DFT results

[DFT-r2SCAN] CaPdSn2 (Cmcm): principal component of the electric field gradient at the calcium site = -1.24 ×10²¹ V/m², EFG asymmetry parameter η at the Ca site = 0.82, magnitude of the Ca quadrupole coupling constant = 1.22 MHz, highest pure quadrupole resonance frequency of calcium = 0.242 MHz, principal component of the electric field gradient at the tin site = 13.2 ×10²¹ V/m², EFG asymmetry parameter η at the Sn site = 0.50
[DFT-r2SCAN] CaSnB2S6 (R-3): shortest B–S bond length = 1.81 Å, shortest Sn–S bond length = 2.58 Å, shortest Ca–S bond length = 2.83 Å
[DFT-r2SCAN] Y2Au3Sn2 (R-3m): hyperbolic spectral bandwidth Δ(ħω) = 0.00 eV, mean interband ε″ (800–2500 nm) = 39
[DFT-r2SCAN] Mg4P6N12Te (I-43m): average QTAIM atomic volume of Mg = 5.6 Å^3, average QTAIM atomic volume of P = 3.4 Å^3, average QTAIM atomic volume of N = 16.8 Å^3, average QTAIM atomic volume of Te = 53.1 Å^3
[r2SCAN shifted to the HSE06 gap] CsPaO3 (Pm-3m): threshold energy for direct absorption of 10 per micrometer = 5.48 eV, direct absorption coefficient at 589 nm = 0.00 per μm, ideal PCE at 0.5 μm absorber thickness (direct transitions only) = 0.0 %
[DFT-HSE06] NaMgVCl6 (P-31c): maximum absolute local magnetic moment on V (atomic-sphere integration) = 1.76 μ_B
[DFT-r2SCAN] tetragonal potassium azide: formation energy relative to the convex hull = 0.0 meV per atom, cohesion energy = 4.00 eV atom⁻¹, calculated density = 2.06 g/cm3 [measured: density = 2.04 g/cm³ (body-centred tetragonal)]
[r2SCAN+rVV10] Ba2In2Bi2Sb (C2/m), recoil-free γ-ray resonance absorption by antimony-121: chemical isomer shift of antimony with respect to InSb = 0.82 mm/s, nuclear quadrupole coupling constant of antimony = -11.98 mm/s, principal component of the electric field gradient at the antimony site = 27.3 ×10²¹ V/m², EFG asymmetry parameter η at the Sb site = 0.02
[DFT-r2SCAN] HfCo8Zn3 (P3m1): principal component of the electric field gradient at the hafnium site = -4.88 ×10²¹ V/m², EFG asymmetry parameter η at the Hf site = 0.00, magnitude of the Hf quadrupole coupling constant = 398 MHz, highest pure quadrupole resonance frequency of hafnium = 85.2 MHz
[DFT-r2SCAN] calcium pyrotantalate (P2_1): formation energy relative to the convex hull = 0.0 meV per atom, cohesion energy = 6.96 eV atom⁻¹, calculated density = 6.55 g/cm3, heat of formation with spin-orbit effects included = -3.325 eV atom⁻¹
[DFT-r2SCAN] C14 Laves phase ThMn2 (P6_3/mmc): unscreened Drude plasma energy = 2.67 eV, smallest principal value of unscreened ħω_p = 2.54 eV, lowest bulk plasmon energy = 13.96 eV, plasmonic figure of merit −ε′/ε″ at 633 nm = 0.28, solar energy absorption of an opaque layer = 35 %, visible light transmittance of a 10 nm film = 18 %
[DFT-r2SCAN] CaY2Co4Ga2 (C2/m): slope of ln(magnetic moment) vs. ln(volume) = 1.06, hydrostatic bulk modulus = 83.5 GPa
[DFT-r2SCAN] BaCaCr2O8 (P-3m1): Pugh's ductility index (B/G) = 3.05, longitudinal speed of sound = 4.92 km s⁻¹, transverse acoustic velocity = 2.35 km s⁻¹, vm = 2.64 km s⁻¹, Debye characteristic temperature = 304 K, minimum phonon thermal conductivity = 0.80 W/mK
[r2SCAN+U] Na3Cu(NO3)(P2O7)·3H2O (P2_1/m): number of 1s electrons per hydrogen atom in filled states = 0.4, band center ε_1s − E_VBM of occupied H states = -6.79 eV, number of 2p electrons per oxygen atom in filled states = 4.9, band center ε_2p − E_VBM of occupied O states = -3.16 eV
[DFT-r2SCAN] V2PtC (R-3m): number of 3d electrons per vanadium atom in filled states = 3.9, band center ε_3d − EF of occupied V states = -2.85 eV, number of 5d electrons per platinum atom in filled states = 8.9, band center ε_5d − EF of occupied Pt states = -3.90 eV, number of 2p electrons per carbon atom in filled states = 3.3, band center ε_2p − EF of occupied C states = -4.83 eV
[r2SCAN shifted to the HSE06 gap] K2ZnGe2O6 (C222_1): threshold energy for direct absorption of 1 per micrometer = 4.90 eV, calculated absorption onset relative to the band gap = 0.09 eV, threshold energy for direct absorption of 10 per micrometer = 5.87 eV, direct absorption coefficient at 589 nm = 0.00 per μm, ideal PCE at 0.5 μm absorber thickness (direct transitions only) = 0.0 %
[r2SCAN+U] Mn2AlO4 (Pnma): band gap pressure coefficient = -14.3 meV/GPa, calculated volumetric deformation potential of the energy gap = 1.93 eV, calculated volume deformation potential of the minimum direct band gap = 1.78 eV, slope of ln(magnetic moment) vs. ln(volume) = 0.14, hydrostatic bulk modulus = 135 GPa
[DFT-r2SCAN] La2Pt4Al3 (Cmce): lightness (L*) = 76, a* (CIELAB colour) = 3, color parameter b* = 4, CIE 1976 a,b chroma = 5
[r2SCAN shifted to the HSE06 gap] RaGa2O4 (P6_322): threshold energy for direct absorption of 1 per micrometer = 4.65 eV, calculated absorption onset relative to the band gap = 0.07 eV, threshold energy for direct absorption of 10 per micrometer = 5.38 eV, direct absorption coefficient at 589 nm = 0.00 per μm, ideal PCE at 0.5 μm absorber thickness (direct transitions only) = 0.0 %
[DFT-r2SCAN] Ba3Ir4Si16 (I4/mmm): average QTAIM atomic volume of Ba = 23.3 Å^3, average QTAIM atomic volume of Ir = 24.7 Å^3, average QTAIM atomic volume of Si = 16.4 Å^3
[DFT-r2SCAN] ilmenite-type LiTaO3 (R-3): avg. Bader charge (Li) = 0.92 e, avg. Bader charge (Ta) = 2.96 e, avg. Bader charge (O) = -1.29 e
[r2SCAN+rVV10] Ta3SeIBr6 (P3m1): avg. Bader charge (Ta) = 1.51 e, avg. Bader charge (Se) = -0.74 e, avg. Bader charge (I) = -0.47 e, avg. Bader charge (Br) = -0.55 e
[DFT-r2SCAN] LaAuSi (P-6m2): magnetization M = 0.00 Bohr magnetons per atom
[DFT-r2SCAN] Pd6Al2Ge (P4_2/mnm): number of 4d electrons per palladium atom in filled states = 9.3, band center ε_4d − EF of occupied Pd states = -3.33 eV, number of 3p electrons per aluminum atom in filled states = 2.1, band center ε_3p − EF of occupied Al states = -3.89 eV, number of 4s electrons per germanium atom in filled states = 1.3, band center ε_4s − EF of occupied Ge states = -9.87 eV
[DFT-r2SCAN] La6NiRhIn2 (P-1): cell volume per atom = 32.3 Å3/atom
[DFT-r2SCAN] La2RuIr3 (P6_3/mmc): ρλ along the worst axis = 31.7 ×10⁻¹⁶ Ω m²
[DFT-r2SCAN] Rh2In9 (P2_1/c): principal component of the electric field gradient at the rhodium site = -1.36 ×10²¹ V/m², EFG asymmetry parameter η at the Rh site = 0.97
[DFT-r2SCAN] Rb4AmO4 (C2/m): number of 2p electrons per oxygen atom in filled states = 5.0, band center ε_2p − EF of occupied O states = -2.72 eV
[r2SCAN+rVV10] C3H9Cl3GaSb (Pnma): formation energy relative to the convex hull = 50 meV per atom, cohesion energy = 3.61 eV atom⁻¹, calculated density = 2.39 g/cm3, heat of formation with spin-orbit effects included = -0.441 eV atom⁻¹
[r2SCAN+U shifted to the HSE06 gap] CsNiInF6 (Imma): refractive index for 589 nm light polarised parallel to the a-axis = 1.51, n (E ∥ b, λ = 589 nm) = 1.49, index of refraction for c-polarized light (589 nm) = 1.50
[DFT-r2SCAN] Ti2P (Pnma): Ti 3d partial density of states at the Fermi level per eV per Ti atom = 1.07, P 3p partial density of states at the Fermi level per eV per P atom = 0.072
[r2SCAN+U] K3CaNi2F9 (P-3m1): shortest Ni–F bond length = 1.98 Å, shortest Ca–F bond length = 2.20 Å, shortest K–F bond length = 2.84 Å